Calculated properties

HISS predicts that the H_i–V_Si complex in 4H-SiC (P63mc) (Si(h) site, total magnetization 2 μ_B (q = -1) and 1 μ_B (q = -2), metastable structure at q = -2) (remark: the spin is unsure) has a mass-weighted displacement ΔQ between the charge states (-1/-2) of 1.37 amu^½ Å and a largest displacement of an atom between the charge states (-1/-2) of 0.13 Å.

r2SCAN+rVV10 gives a top Y atom (originally bonded to 3 O and 3 F) carrying 3 OCH3 (the surface has 3 F fewer) on fluorinated bixbyite Y2O3(111) with 3.1 F/nm² (lateral cell area of 1.94 nm²) a Bader charge of the Y atom of 2.23 e, a total Bader charge of the ligands of -2.39 e, an outward displacement of the Y atom of 0.03 Å, a length of the Y atom's shortest bond to the surface of 2.20 Å and a number of the Y atom's remaining bonds to the surface of 3.

G0W0@ωB97X-D3(BJ)//ωB97X-D3(BJ) gives gaseous SnCl3(OSiMe3) (name: trichloro(trimethylsiloxo)tin) (remark: not checked against measurements) a binding energy of occupied level 2 (counted from the highest, with levels of like energy grouped) of 12.2 eV, a binding energy of occupied level 3 (counted from the highest, with levels of like energy grouped) of 12.5 eV, a binding energy of occupied level 4 (counted from the highest, with levels of like energy grouped) of 12.7 eV, a binding energy of occupied level 5 (counted from the highest, with levels of like energy grouped) of 13.8 eV, a binding energy of occupied level 6 (counted from the highest, with levels of like energy grouped) of 14.0 eV and a binding energy of occupied level 7 (counted from the highest, with levels of like energy grouped) of 14.0 eV.

rev-vdW-DF2 gives H absorbed interstitially just under the (100) surface of W (1.2 × 10¹⁴ H atoms/cm², most stable position in the 2.15–4.3 Å depth range) an absorption energy (H taken from gaseous ½ H2, negative if exothermic) of 0.82 eV.